Computed values

At the r2SCAN+rVV10 level, a shorted MIM capacitor with a wurtzite Al0.67Sc0.33N(0001) dielectric and Mo(110) electrodes (8 cation planes thick, ordered alloy with zigzag chains of the rarer cation, bcc Mo strained to fit the film, abrupt single-domain model, with Pt in place of the metal of the electrode's first plane at its top interface, polarized toward the top interface, at the interface that the polarization points away from) (remark: not checked against measurements; an electrode reconstructed) shows an areal density of contacts from the film's N to the electrode's Mo of 19.3 per nm², a shortest length of contacts from the film's N to the electrode's Mo of 2.07 Å, a mean length of contacts from the film's N to the electrode's Mo of 2.33 Å, an areal density of contacts from the film's Al to the electrode's Mo of 14.5 per nm², a shortest length of contacts from the film's Al to the electrode's Mo of 2.66 Å and a mean length of contacts from the film's Al to the electrode's Mo of 2.95 Å.